DFT results

PET-OMat-S (machine-learned potential) gives ZrRuCoAl in F-43m (remark: without LO-TO splitting) an ω_max(Γ) of 285 cm^-1. GFN1-xTB (tight binding) predicts that Cu3AgCl4 in I-42m (-0.8% (001) biaxial strain) (remark: without LO-TO splitting) has an ω_max(Γ) of 253 cm^-1. r²SCAN gives Zr2PdCu in P4/mmm (remark: without LO-TO splitting) an ω_max(Γ) of 215 cm^-1. CHGNet 0.3.0 (machine-learned potential) gives SrZn2O3 in Cmmm (remark: without LO-TO splitting) an ω_max(Γ) of 554 cm^-1. HSE predicts that ScRhPtSn in I-4m2 (remark: without LO-TO splitting) has an ω_max(Γ) of 275 cm^-1. GGA-PBEsol gives In4S4TeSe in Imm2 (remark: without LO-TO splitting) an ω_max(Γ) of 337 cm^-1. r²SCAN gives Ta5V in P4/mmm (uniaxial strain ε = -3% along [110]) (remark: without LO-TO splitting) an ω_max(Γ) of 218 cm^-1. HSE predicts that Cs3SeO4F in P-43m (remark: doubtful: two programs disagree under PBEsol; without LO-TO splitting) has an ω_max(Γ) of 877 cm^-1. r²SCAN gives Mn2FePd in Pmm2 (at a pressure of 4 GPa) (remark: doubtful: the cells may be in different spin or electronic states, so their differences needn't come from the stated change; without LO-TO splitting) an ω_max(Γ) of 291 cm^-1. GGA-PBEsol predicts that Sr3Ca5As4 in C2 (shear strain of +2.25% between the [010] and [001] directions) (remark: without LO-TO splitting) has an ω_max(Γ) of 219 cm^-1. PET-OMat-S (machine-learned potential) predicts that cubic manganese hexafluorozirconate (-0.5% (001) biaxial strain) (remark: without LO-TO splitting) has an ω_max(Γ) of 627 cm^-1. SevenNet-0 (machine-learned potential) gives Li2GeSe3 in Imm2 (remark: without LO-TO splitting) an ω_max(Γ) of 291 cm^-1. r²SCAN gives K2NaLiZn2O4 in Cm (remark: without LO-TO splitting) an ω_max(Γ) of 584 cm^-1. r²SCAN predicts that InBiO4 in C2/c (remark: without LO-TO splitting) has an ω_max(Γ) of 640 cm^-1. r²SCAN predicts that AuLi4 in I4/mmm (remark: without LO-TO splitting) has an ω_max(Γ) of 412 cm^-1. GGA-PBEsol predicts that trimanganese silicide (Mn3Si) in P6_3/mmc (remark: not the ground state; without LO-TO splitting) has an ω_max(Γ) of 385 cm^-1. r²SCAN gives Sn2Pt2S7Te in Cm (+3.6% shear strain between [001] and [010]) (remark: without LO-TO splitting) an ω_max(Γ) of 337 cm^-1. GGA-PBEsol gives LiSr2NS in P4/mmm (remark: without LO-TO splitting) an ω_max(Γ) of 610 cm^-1. HSE gives InTi2C in R3m (remark: without LO-TO splitting) an ω_max(Γ) of 651 cm^-1. HSE gives ScInSe2 in P6_3/mmc (+2% equibiaxial strain in (0001), other strain components zero) (remark: without LO-TO splitting) an ω_max(Γ) of 288 cm^-1. GGA-PBEsol gives CuBiOTe in P4/nmm (+1.5% strain along the [100] axis, no transverse cell relaxation) (remark: without LO-TO splitting) an ω_max(Γ) of 369 cm^-1. SevenNet-0 (machine-learned potential) gives Ru4NiPt3P4 in P-43m (remark: without LO-TO splitting) an ω_max(Γ) of 353 cm^-1. GGA-PBEsol gives Heusler Co2FeSi (-3.6% strain along the [001] axis, no transverse cell relaxation) (remark: without LO-TO splitting) an ω_max(Γ) of 356 cm^-1. r²SCAN predicts that VRh in Cmmm (remark: doubtful: the cell may not be fully relaxed; without LO-TO splitting) has an ω_max(Γ) of 327 cm^-1.